[r²SCAN+D4] RhTe6I3 in R-3c: total magnetic moment per atom = 0.00 μB per atom
[LDA] NaVWO6 in P1: E_f = -2.47 eV/atom
[r²SCAN+rVV10] LuRhZn2 in Fm-3m: mass density = 10.68 g/cm³, ΔE vs. competing phases = 200 meV per atom, energy of cohesion = 3.91 eV/atom, total DOS at the Fermi energy = 0.70 per eV per atom
[DD-r²SCANH with spin-orbit coupling] RbLiO in Pnma: Eg^dir − Eg (DD-r2SCANH) = 0.06 eV
[r2SCAN] Be5Al3B4 in I-42m: atomic volume = 9.6 Å^3/atom
[r2SCAN] Mg2SnGeP4 in I-4: high-frequency dielectric constant = 8.28, minimum optical phonon frequency at q = 0 = 101 cm^-1, max. Gamma-point phonon frequency (incl. LO/TO splitting) = 404 cm^-1
[r2SCAN] CaPdH in Cmcm: E_f = -0.59 eV/atom
[PBEsol, at 300 K with vibrations] shandite-type Pd3Pb2Se2: mean atomic volume at room temperature from the PBEsol functional with lattice vibrations = 21.24 Å^3/atom
[r2SCAN] Cs2VOCl5 in I4mm: atomic volume = 29.4 Å^3/atom
[r2SCAN] B2P2O7F2 in P2_12_12: mass density = 2.27 g/cm³, ΔE vs. competing phases = 62 meV per atom, energy of cohesion = 5.64 eV/atom
[optB86b-vdW] CuI in P4/nmm: total magnetic moment per atom = 0.00 μB per atom
[HSE06] Ba3TaCuAs4 in P2_12_12_1: atomic volume = 29.3 Å^3/atom
[r²SCAN+rVV10] Cs2MgI4 in I4/mmm: atomic volume = 45.0 Å^3/atom
[r²SCAN+rVV10] ZnGe4S5 in P3m1: total magnetic moment per atom = 0.00 μB per atom
[r²SCAN+rVV10] AgScS2 in P6_3mc: total magnetic moment per atom = 0.00 μB per atom
[r²SCAN+rVV10 with independent particles and G0W0's gap, at long wavelengths] ThTe2 in Pnma, gap: G0W0, wavelength: 1064, thickness: 500: n(0) (IPA) = 3.50, static birefringence Δn (IPA) = 0.041
[r2SCAN] AcSbTe in I4/mmm: E_f = -1.47 eV/atom
[r²SCAN+D4] RhOCl in Pmmn: minimum splitting between the top two valence bands near the VBM = 0.55 eV, lowest hole effective mass in any crystal direction = 0.15 mₑ, hole effective mass in the heaviest direction = 2.40 mₑ, splitting between the top two valence bands at the VBM = 0.78 eV, in-plane m*e,max/m*e,min = 5.0, minimum in-plane me* = 0.34 mₑ
[PBEsol] rock-salt LaSb in Fm-3m: PBEsol (∂P/∂T)_V at room temperature = 1.67 MPa/K
[PBEsol, for the best-conducting or the mean polarisation] Mg4Al4Si3 in Immm, wavelength: 300, thickness: 10: energy of the first plasmon for the polarisation of highest conductivity or averaged over polarisations = 14.47 eV
[vdW-DF3-opt2] Ba2Sn2Te3 in P-3m1: E_f = -1.00 eV/atom
[r2SCAN] TlPb3S4 in Fm-3m: mass density = 7.51 g/cm³, energy of cohesion = 3.36 eV/atom, total DOS at the Fermi energy = 0.016 per eV per atom
[r²SCAN+rVV10] LiAuSe in Fddd: static dielectric constant κ = 10.4
[r²SCAN+rVV10] CsI2F in P4/mmm: atomic volume = 37.1 Å^3/atom